alpha-cristobalite SiO2(101) with mixed OSiMe3/OH termination (2.4 and 2.4 groups/nm², respectively), band of the antisymmetric Si-C stretch of CH3 bonded to Si (mixed with the rock of CH3 bonded to Si; one mode per cell) at the reacting site after the step O-H* + SiMe3(NMe2) → O-SiMe3* + HNMe2, simulation cell of 1.6 nm²; r2SCAN+rVV10 (remark: such values missed their lab check in r2SCAN+rVV10; one of several forms of this termination; the product may have lower forms); harmonic wavenumber: 702 cm-1; harmonic wavenumber with D in place of H: 567 cm-1